First-principles data

Formula	Space group	Method	Result
CaSc3(BO3)4	R32	r²SCAN	square root of the c-axis mean-square displacement (MSD) of O at 298 K 0.108 Å; root mean square atomic displacement (O, ⊥ c, 298 K) 0.091 Å
FeAuF6	R-3	r²SCAN+U	square root of the c-axis mean-square displacement (MSD) of Fe at 298 K 0.079 Å; root mean square atomic displacement (Fe, ⊥ c, 298 K) 0.084 Å; square root of the c-axis mean-square displacement (MSD) of Au at 298 K 0.076 Å; root mean square atomic displacement (Au, ⊥ c, 298 K) 0.081 Å; square root of the c-axis mean-square displacement (MSD) of F at 298 K 0.124 Å; root mean square atomic displacement (F, ⊥ c, 298 K) 0.117 Å
AgZn2AlO4	I-42m	r²SCAN	square root of the c-axis mean-square displacement (MSD) of Ag at 298 K 0.150 Å; root mean square atomic displacement (Ag, ⊥ c, 298 K) 0.119 Å; square root of the c-axis mean-square displacement (MSD) of Zn at 298 K 0.100 Å; root mean square atomic displacement (Zn, ⊥ c, 298 K) 0.087 Å; square root of the c-axis mean-square displacement (MSD) of Al at 298 K 0.078 Å; root mean square atomic displacement (Al, ⊥ c, 298 K) 0.077 Å
LaPtAl	Pnma	r²SCAN	√⟨u_a²⟩ of La at 298 K 0.091 Å; root mean square displacement (RMSD) of La along the crystallographic b axis at 298 K 0.090 Å; square root of the c-axis mean-square displacement (MSD) of La at 298 K 0.095 Å; √⟨u_a²⟩ of Pt at 298 K 0.090 Å; root mean square displacement (RMSD) of Pt along the crystallographic b axis at 298 K 0.090 Å; square root of the c-axis mean-square displacement (MSD) of Pt at 298 K 0.096 Å
PrAl3(BO3)4	C2/c	r²SCAN	√⟨u_a²⟩ of B at 298 K 0.065 Å; root mean square displacement (RMSD) of B along the crystallographic b axis at 298 K 0.060 Å; square root of the c-axis mean-square displacement (MSD) of B at 298 K 0.068 Å; √⟨u_a²⟩ of O at 298 K 0.074 Å; root mean square displacement (RMSD) of O along the crystallographic b axis at 298 K 0.068 Å; square root of the c-axis mean-square displacement (MSD) of O at 298 K 0.078 Å
CaFe$_2$Sb$_2$(PO$_4$)$_6$	R-3	r²SCAN+U	square root of the c-axis mean-square displacement (MSD) of P at 298 K 0.068 Å; root mean square atomic displacement (P, ⊥ c, 298 K) 0.066 Å; square root of the c-axis mean-square displacement (MSD) of O at 298 K 0.102 Å; root mean square atomic displacement (O, ⊥ c, 298 K) 0.096 Å
SrAg$_6$O$_4$	Pnna	r²SCAN	√⟨u_a²⟩ of O at 298 K 0.134 Å; root mean square displacement (RMSD) of O along the crystallographic b axis at 298 K 0.125 Å; square root of the c-axis mean-square displacement (MSD) of O at 298 K 0.127 Å
BaCaP$_4$O$_{12}$	P2$_1$/c	r²SCAN	√⟨u_a²⟩ of Ba at 298 K 0.088 Å; root mean square displacement (RMSD) of Ba along the crystallographic b axis at 298 K 0.106 Å; square root of the c-axis mean-square displacement (MSD) of Ba at 298 K 0.101 Å; √⟨u_a²⟩ of Ca at 298 K 0.085 Å; root mean square displacement (RMSD) of Ca along the crystallographic b axis at 298 K 0.106 Å; square root of the c-axis mean-square displacement (MSD) of Ca at 298 K 0.093 Å
Ba$_2$Sc$_2$O$_5$	Pnma	r²SCAN	√⟨u_a²⟩ of Ba at 298 K 0.089 Å; root mean square displacement (RMSD) of Ba along the crystallographic b axis at 298 K 0.076 Å; square root of the c-axis mean-square displacement (MSD) of Ba at 298 K 0.085 Å; √⟨u_a²⟩ of Sc at 298 K 0.071 Å; root mean square displacement (RMSD) of Sc along the crystallographic b axis at 298 K 0.082 Å; square root of the c-axis mean-square displacement (MSD) of Sc at 298 K 0.072 Å
leonardsenite (MgAlF$_5$·2H$_2$O)	-	r²SCAN	√⟨u_a²⟩ of F at 298 K 0.089 Å; root mean square displacement (RMSD) of F along the crystallographic b axis at 298 K 0.102 Å; square root of the c-axis mean-square displacement (MSD) of F at 298 K 0.108 Å
AgGaS2	Pna21	r²SCAN	√⟨u_a²⟩ of S at 298 K 0.118 Å; root mean square displacement (RMSD) of S along the crystallographic b axis at 298 K 0.109 Å; square root of the c-axis mean-square displacement (MSD) of S at 298 K 0.109 Å
Pb$_2$YSbO$_6$	C2/c	r²SCAN	√⟨u_a²⟩ of Sb at 298 K 0.060 Å; root mean square displacement (RMSD) of Sb along the crystallographic b axis at 298 K 0.059 Å; square root of the c-axis mean-square displacement (MSD) of Sb at 298 K 0.057 Å; √⟨u_a²⟩ of O at 298 K 0.105 Å; root mean square displacement (RMSD) of O along the crystallographic b axis at 298 K 0.099 Å; square root of the c-axis mean-square displacement (MSD) of O at 298 K 0.100 Å
Ba$_3$AlP$_3$	Cmce	r²SCAN+rVV10	√⟨u_a²⟩ of P at 298 K 0.107 Å; root mean square displacement (RMSD) of P along the crystallographic b axis at 298 K 0.116 Å; square root of the c-axis mean-square displacement (MSD) of P at 298 K 0.109 Å
Ga2(HPO3)3	P63/m	r²SCAN	square root of the c-axis mean-square displacement (MSD) of Ga at 298 K 0.070 Å; root mean square atomic displacement (Ga, ⊥ c, 298 K) 0.104 Å; square root of the c-axis mean-square displacement (MSD) of H at 298 K 0.174 Å; root mean square atomic displacement (H, ⊥ c, 298 K) 0.158 Å; square root of the c-axis mean-square displacement (MSD) of P at 298 K 0.080 Å; root mean square atomic displacement (P, ⊥ c, 298 K) 0.090 Å
Mg$_2$SiSe$_4$	I-42m	r²SCAN+rVV10	square root of the c-axis mean-square displacement (MSD) of Mg at 298 K 0.148 Å; root mean square atomic displacement (Mg, ⊥ c, 298 K) 0.123 Å; square root of the c-axis mean-square displacement (MSD) of Si at 298 K 0.108 Å; root mean square atomic displacement (Si, ⊥ c, 298 K) 0.112 Å; square root of the c-axis mean-square displacement (MSD) of Se at 298 K 0.137 Å; root mean square atomic displacement (Se, ⊥ c, 298 K) 0.119 Å
CuMg(SeO$_3$)$_2$	C2/m	r²SCAN	√⟨u_a²⟩ of Se at 298 K 0.102 Å; root mean square displacement (RMSD) of Se along the crystallographic b axis at 298 K 0.082 Å; square root of the c-axis mean-square displacement (MSD) of Se at 298 K 0.089 Å; √⟨u_a²⟩ of O at 298 K 0.124 Å; root mean square displacement (RMSD) of O along the crystallographic b axis at 298 K 0.094 Å; square root of the c-axis mean-square displacement (MSD) of O at 298 K 0.104 Å
K5Hf2F13	C2/m	r²SCAN	√⟨u_a²⟩ of K at 298 K 0.138 Å; root mean square displacement (RMSD) of K along the crystallographic b axis at 298 K 0.124 Å; square root of the c-axis mean-square displacement (MSD) of K at 298 K 0.130 Å; √⟨u_a²⟩ of Hf at 298 K 0.100 Å; root mean square displacement (RMSD) of Hf along the crystallographic b axis at 298 K 0.097 Å; square root of the c-axis mean-square displacement (MSD) of Hf at 298 K 0.093 Å
AlTaO$_4$	Pnc2	r²SCAN	√⟨u_a²⟩ of O at 298 K 0.065 Å; root mean square displacement (RMSD) of O along the crystallographic b axis at 298 K 0.068 Å; square root of the c-axis mean-square displacement (MSD) of O at 298 K 0.069 Å
Sr5Sn2As6	Pbam	r²SCAN+rVV10	√⟨u_a²⟩ of As at 298 K 0.098 Å; root mean square displacement (RMSD) of As along the crystallographic b axis at 298 K 0.102 Å; square root of the c-axis mean-square displacement (MSD) of As at 298 K 0.098 Å
MgCdSi$_2$P$_4$	I-4	r²SCAN	square root of the c-axis mean-square displacement (MSD) of P at 298 K 0.091 Å; root mean square atomic displacement (P, ⊥ c, 298 K) 0.085 Å
GaCrSe$_3$	Pnma	r²SCAN	√⟨u_a²⟩ of Se at 298 K 0.103 Å; root mean square displacement (RMSD) of Se along the crystallographic b axis at 298 K 0.094 Å; square root of the c-axis mean-square displacement (MSD) of Se at 298 K 0.102 Å
RbBe$_2$(BO$_3$)F$_2$	R32	r²SCAN	square root of the c-axis mean-square displacement (MSD) of O at 298 K 0.159 Å; root mean square atomic displacement (O, ⊥ c, 298 K) 0.064 Å; square root of the c-axis mean-square displacement (MSD) of F at 298 K 0.121 Å; root mean square atomic displacement (F, ⊥ c, 298 K) 0.148 Å
SrIr$_2$B$_2$	Fddd	r²SCAN	√⟨u_a²⟩ of B at 298 K 0.084 Å; root mean square displacement (RMSD) of B along the crystallographic b axis at 298 K 0.072 Å; square root of the c-axis mean-square displacement (MSD) of B at 298 K 0.074 Å
VO$_2$	C2/m	r²SCAN+U	√⟨u_a²⟩ of V at 298 K 0.061 Å; root mean square displacement (RMSD) of V along the crystallographic b axis at 298 K 0.060 Å; square root of the c-axis mean-square displacement (MSD) of V at 298 K 0.058 Å; √⟨u_a²⟩ of O at 298 K 0.075 Å; root mean square displacement (RMSD) of O along the crystallographic b axis at 298 K 0.081 Å; square root of the c-axis mean-square displacement (MSD) of O at 298 K 0.080 Å
ZnMn(CO$_3$)$_2$	R-3	r²SCAN+U	square root of the c-axis mean-square displacement (MSD) of O at 298 K 0.102 Å; root mean square atomic displacement (O, ⊥ c, 298 K) 0.081 Å
monoclinic SiAs	-	r²SCAN+rVV10	√⟨u_a²⟩ of Si at 298 K 0.112 Å; root mean square displacement (RMSD) of Si along the crystallographic b axis at 298 K 0.086 Å; square root of the c-axis mean-square displacement (MSD) of Si at 298 K 0.104 Å; √⟨u_a²⟩ of As at 298 K 0.112 Å; root mean square displacement (RMSD) of As along the crystallographic b axis at 298 K 0.089 Å; square root of the c-axis mean-square displacement (MSD) of As at 298 K 0.104 Å
PbBi$_2$S$_4$	Pnma	r²SCAN+rVV10	√⟨u_a²⟩ of Pb at 298 K 0.141 Å; root mean square displacement (RMSD) of Pb along the crystallographic b axis at 298 K 0.134 Å; square root of the c-axis mean-square displacement (MSD) of Pb at 298 K 0.140 Å; √⟨u_a²⟩ of Bi at 298 K 0.124 Å; root mean square displacement (RMSD) of Bi along the crystallographic b axis at 298 K 0.103 Å; square root of the c-axis mean-square displacement (MSD) of Bi at 298 K 0.134 Å
beryl (Be$_3$Al$_2$Si$_6$O$_{18}$)	-	r²SCAN	square root of the c-axis mean-square displacement (MSD) of O at 298 K 0.084 Å; root mean square atomic displacement (O, ⊥ c, 298 K) 0.077 Å
Er$_6$CoBr$_{10}$	P-1	r²SCAN+rVV10	√⟨u_a²⟩ of Br at 298 K 0.137 Å; root mean square displacement (RMSD) of Br along the crystallographic b axis at 298 K 0.135 Å; square root of the c-axis mean-square displacement (MSD) of Br at 298 K 0.135 Å
CuMg$_2$(AsO$_4$)$_2$	P-1	r²SCAN	√⟨u_a²⟩ of As at 298 K 0.066 Å; root mean square displacement (RMSD) of As along the crystallographic b axis at 298 K 0.072 Å; square root of the c-axis mean-square displacement (MSD) of As at 298 K 0.072 Å; √⟨u_a²⟩ of O at 298 K 0.090 Å; root mean square displacement (RMSD) of O along the crystallographic b axis at 298 K 0.092 Å; square root of the c-axis mean-square displacement (MSD) of O at 298 K 0.098 Å
Sm$_2$OS$_2$	P2$_1$/c	r²SCAN	√⟨u_a²⟩ of Sm at 298 K 0.077 Å; root mean square displacement (RMSD) of Sm along the crystallographic b axis at 298 K 0.076 Å; square root of the c-axis mean-square displacement (MSD) of Sm at 298 K 0.076 Å; √⟨u_a²⟩ of O at 298 K 0.080 Å; root mean square displacement (RMSD) of O along the crystallographic b axis at 298 K 0.080 Å; square root of the c-axis mean-square displacement (MSD) of O at 298 K 0.081 Å
LiMnSb	P4/nmm	r²SCAN	square root of the c-axis mean-square displacement (MSD) of Li at 298 K 0.146 Å; root mean square atomic displacement (Li, ⊥ c, 298 K) 0.146 Å; square root of the c-axis mean-square displacement (MSD) of Mn at 298 K 0.117 Å; root mean square atomic displacement (Mn, ⊥ c, 298 K) 0.110 Å; square root of the c-axis mean-square displacement (MSD) of Sb at 298 K 0.105 Å; root mean square atomic displacement (Sb, ⊥ c, 298 K) 0.104 Å